Computed values

4H-SiC in P63mc, B on C's site next to Sc on Si's site, 4H polytype, charge -1, spin 1/2, on the hexagonal site of C and the quasi-cubic site of Si, about Cs symmetry, nucleus: Si with 3 C at 1.88 to 1.89 Å and 1 B at 1.90 Å, 1.9 Å from the atom with the most spin, mean of 2 alike; HSE; net spin on the atom (in its Voronoi cell): 0.010 electrons; net s spin on the atom (in its PAW sphere): -0.003 electrons; net p spin on the atom (in its PAW sphere): -0.006 electrons; net d spin on the atom (in its PAW sphere): 0.010 electrons
m-HfO2, O-site C neighboring Hf-site Ta, charge -2, spin 1/2, on the O site with 4 Hf at a mean 2.20 Å, about C1 symmetry, nucleus: C with 1 Ta at 2.03 Å and 3 Hf at 2.14 to 2.19 Å, part of the defect, 2.03 Å from the atom with the most spin; r2SCAN on HSE06 geometries; net spin on the atom (in its Voronoi cell): 0.012 electrons